First-principles data

crystal & symmetry & functional & remark & formation enthalpy [eV per atom] & observed \\
\hline
NbW5 & Cmmm & r2SCAN+SOC & doubtful: it includes the strain energy of another functional's geometry & -0.02 & - \\
orthorhombic Al$_3$PAsSb & Imm2 & WC & - & -0.36 & - \\
monoclinic In$_2$PAs & Cm & DFT-PBE & - & -0.24 & - \\
Na6SiTe & P-6m2 & WC & doubtful: it includes the strain energy of another functional's geometry & -0.26 & - \\
rhombohedral ScInGa$_2$O$_6$ & R3 & DFT-PBE & - & -2.15 & - \\
tetragonal SrCaTa$_2$O$_6$ & P4/mmm & LAK & doubtful: it includes the strain energy of another functional's geometry & -3.10 & - \\
orthorhombic TiCrO$_2$Br$_2$ & Pmm2 & rVV10 & - & -1.97 & - \\
rhombohedral GaBNSb & R3m & rev-vdW-DF2 & - & 0.04 & - \\
GaHfN2F & P-6m2 & DFT (LDA) & doubtful: it includes the strain energy of another functional's geometry & -1.41 & - \\
cubic Ca$_3$ZnO$_4$ & Pm-3m & SevenNet-l3i5 (machine-learned potential) & - & -2.49 & - \\
cubic BaF$_2$ & Fm-3m & PBE+D3 & - & -3.92 & formation enthalpy -1207.1 kJ/mol (298 K) \\
AuScPb2 & Fm-3m & PET-MAD-S 1.6 (machine-learned potential) & - & -0.04 & - \\
Nb2AsP3 & Cm & MACE-MPA-0 (machine-learned potential) & - & -0.66 & - \\
orthorhombic Sr$_4$Fe$_2$O$_7$ & Cmce & PBE+U & - & -2.61 & - \\
orthorhombic AuGa$_3$ & Amm2 & MACE-MPA-0 (machine-learned potential) & - & -0.07 & - \\
monoclinic ZnGe$_3$O$_7$ & C2 & MACE-MPA-0+D3(BJ) (machine-learned potential) & - & -1.78 & - \\
monoclinic Pt$_4$GeSi$_3$ & P2$_1$ & PET-OMat-S (machine-learned potential) & - & -0.61 & - \\
orthorhombic MoSb$_2$ & Pnnm & DFT-PBEsol & - & 0.16 & - \\
tetragonal Pb$_2$CuH$_6$ & I4/mmm & DFT (r2SCAN) & - & 0.39 & - \\
Zn2SeTe & Pmn21 & DFT (r2SCAN) & - & -0.68 & - \\
orthorhombic Ti$_2$N$_2$ClBr & Pmm2 & MS2 & doubtful: it includes the strain energy of another functional's geometry & -1.59 & - \\
tetragonal SrCa$_6$Si & P4/mmm & DFT-PBE & doubtful: it includes the strain energy of another functional's geometry & -0.01 & - \\
antifluorite Mg2Sn & Fm-3m & DFT-PBE & - & -0.19 & formation enthalpy -18.3 kcal/mol (298 K) \\
orthorhombic Nb$_3$TaO$_8$ & C222 & DFT-PBEsol & - & -2.67 & - \\